{"formula": "BaFeCoP2", "sg": "I-4m2", "case": "neutral Co vacancy, 25-atom cell, from the pure elements", "xc": "DFT (LDA)", "remark": "doubtful: it includes the strain energy of another functional's geometry", "formation enthalpy [eV]": 2.19}
{"formula": "tetragonal Mg4Au3Ge", "sg": "P4/mmm, #123", "case": "Ge(Mg)[0] defect (next to 8 Au and 6 Mg), 32-atom host supercell, chemical potentials taken from the elemental phases", "xc": "TM", "remark": "doubtful: it includes the strain energy of another functional's geometry", "formation enthalpy [eV]": 1.21}
{"formula": "orthorhombic ordered Ga0.75Al0.25As0.5Sb0.5", "sg": "Cmm2, #35", "case": "V(As)[0] defect, 32-atom host supercell, chemical potentials taken from the elemental phases", "xc": "DFT (r2SCAN)", "formation enthalpy [eV]": 3.58}
{"formula": "hexagonal Y2Ir3Ga", "sg": "P63/mmc, #194", "case": "Y(Ir)[0] defect, 36-atom host supercell, chemical potentials taken from the elemental phases", "xc": "DFT (r2SCAN)", "formation enthalpy [eV]": 2.47}
{"formula": "tetragonal ScPd5S", "sg": "P4/mmm, #123", "case": "S(i)[0] defect, 28-atom host supercell, chemical potentials taken from the elemental phases", "xc": "hybrid DFT (HSE06)", "remark": "doubtful: it includes the strain energy of another functional's geometry", "formation enthalpy [eV]": 1.57}
{"formula": "triclinic Bi2S3", "sg": "P-1, #2", "case": "V(S)[0] defect (5-fold site), S-rich environment, 30 atoms per supercell", "xc": "DFT-PBEsol", "formation enthalpy [eV]": 1.92}
{"formula": "trigonal ordered Ge1.5Si1.5N4", "sg": "P3, #143", "case": "V(Ge)[0] defect (site 1 of 2), 28-atom host supercell, chemical potentials taken from the elemental phases", "xc": "LAK", "remark": "doubtful: it includes the strain energy of another functional's geometry", "formation enthalpy [eV]": 9.25}
{"formula": "PtAu", "sg": "P4/nmm", "case": "neutral N interstitial, 36-atom cell, Pt-rich", "xc": "SG4", "remark": "doubtful: it includes the strain energy of another functional's geometry", "formation enthalpy [eV]": 2.59}
{"formula": "Ca3Sb2S4Te2", "sg": "C2/m", "case": "neutral Ca vacancy (site 1 of 2), 33-atom cell, from the pure elements", "xc": "r2SCAN+D3(BJ)", "formation enthalpy [eV]": 6.95}
{"formula": "MgNi6Ga8", "sg": "R-3", "case": "neutral Mg-on-Ga antisite (6-fold site), 30-atom cell, from the pure elements", "xc": "DFT (r2SCAN)", "formation enthalpy [eV]": 0.58}
{"formula": "orthorhombic Fe3Pd5", "sg": "Cmmm, #65", "case": "V(Fe)[0] defect (next to 2 Fe and 10 Pd), Pd-rich environment, 32 atoms per supercell", "xc": "SevenNet-0 (machine-learned potential)", "formation enthalpy [eV]": 0.47}
{"formula": "Y2Sc5InN8", "sg": "P4/mmm", "case": "neutral N vacancy (next to 2 In, 2 Sc and 2 Y), 32-atom cell, from the pure elements", "xc": "PET-OMAD-S (machine-learned potential)", "formation enthalpy [eV]": 2.15}